According to HSE, phosphorus replacing arsenic (P_{As}) (site 1 of 2) in In4NAs3 [Amm2] (1/12 substitution) has a ΔE_sub of 0.0 eV.
At the PET-MAD-S 1.6 (machine-learned potential) level, S substituting for Br in Cs2TaBrI5 [I4mm] (1 in 4) shows a ΔE_sub of -0.3 eV.
According to PET-OMat-S (machine-learned potential), calcium replacing magnesium (Ca_{Mg}) in MgCo2P2 [I4/mmm] (1/5 substitution) has a ΔE_sub of -1.2 eV.
At the SOGGA11 level, a substitutional sodium dopant (Na_{W}) in tungsten (W) (1/32 substitution) (remark: doubtful: it includes the strain energy of another functional's geometry) shows a ΔE_sub of 4.1 eV.
According to vdW-DF3-opt1, Cl substituting for F in alpha-AlF3 [R-3c] (1 in 24) has a ΔE_sub of 3.8 eV.
At the r²SCAN level, indium replacing tin (In_{Sn}) in SrCaPd4Sn2 [P-6m2] (1/8 substitution) shows a ΔE_sub of 0.2 eV.
At the MS-PBEl level, chlorine replacing sulfur (Cl_{S}) (site 7 of 7) in MgZn6S7 [R3m] (1/21 substitution) (remark: doubtful: it includes the strain energy of another functional's geometry) shows a ΔE_sub of 1.9 eV.
According to AM05, nitrogen replacing oxygen (N_{O}) (next to 2 Fe and 2 Ti) in iron dititanate (FeTi2O5) [P-1] (1/20 substitution) (remark: doubtful: it includes the strain energy of another functional's geometry) has a ΔE_sub of 2.6 eV.